P at the S position in monoclinic Al4Cd5S11 (C2, no. 5) was studied in the study of a defect (r2SCAN+rVV10, against HSE06's band edges), where its defect formation energy at mid-gap under the most favorable growth conditions equals 1.21 eV. Within r2SCAN+rVV10, rhombohedral Pd2CsS3 (R-3m, no. 166) is found to have a crystallographic density D_x of 4.93 g/cc, an energy relative to competing phases of 6 meV per atom and an E_coh per atom of 3.90 eV per atom. Within DFT (r2SCAN), NaGdCd10O8S4 (P1) is found to have a ΔH_f of -1.26 eV per atom. Within DFT (r2SCAN), orthorhombic Nb6K2P3S6 (Pmc2_1, no. 26) is found to have a theoretical bandgap of 0.00 eV. hexagonal Ba7I2F12 (P-6, no. 174) was studied in DFT (r2SCAN), where its K_0 equals 50 GPa. Within DFT-PBEsol, the neutral N vacancy in tetragonal Mo5Ti11N15 (P4mm, no. 99) is found to have a M_tot(with vacancy) − M_tot(pristine) of 0.00 Bohr magnetons. Within DFT (r2SCAN), orthorhombic Ir3Ni2W3 (Amm2, no. 38) is found to have a modulus of elasticity in shear of 152 GPa and a Young's modulus (Y) of 396 GPa. Within DFT (r2SCAN), K2Pd2Se (I4/mmm) is found to have a ΔH_f of -0.48 eV per atom. Within DFT (r2SCAN), the neutral Pt vacancy in tetragonal Pt8Y (I4/mmm, no. 139) is found to have a M_tot(with vacancy) − M_tot(pristine) of 0.00 Bohr magnetons. The (1 1 0) surface of TlSe-type thallium indium ditelluride was studied in DFT (r2SCAN), where its IP equals 4.65 eV. Within hybrid DFT (HSE06), trigonal SiH (P-3m1, no. 164) is found to have a theoretical bandgap of 2.74 eV. Within G₀W₀@r2SCAN, monoclinic YNaP2S6 (C2, no. 5) is found to have a quasi-particle gap from single-shot GW of 4.19 eV. Within r2SCAN+rVV10, cubic BiCuNi (Fm-3m, no. 225) is found to have a ΔH_f of 0.07 eV per atom. Within DFT (r2SCAN), tetragonal PdK2Si5S12 (P4/n, no. 85) is found to have a K_0 of 17 GPa. Within r2SCAN+rVV10, orthorhombic ordered GaSb0.5As0.5 (Pna2_1, no. 33) is found to have a K_0 of 64 GPa. Within DFT-PBEsol, the (112) surface of HfAl2Ge (I4/mmm) is found to have a surface energy per unit area of 1.19 J m⁻².